GaAl₂N₃ in #156, under biaxial strain of -3% in the (0001) plane
functional: PBE
mean atomic volume: 10.5 Å3/atom